{"formula": "h-BN", "sg": "P63/mmc", "case": "B on N's site next to interstitial H, at the measured lattice, charge +1", "xc": "r2SCAN meta-GGA", "remark": "such values missed their lab check, which had only other elements", "initial-state B 1s binding-energy shift from the perfect crystal (one atom 3.4 Å from the defect's centre) [eV]": 1.08, "initial-state B 1s binding-energy shift from the perfect crystal (mean over 2 atoms 3.7 Å from the defect's centre) [eV]": 1.10}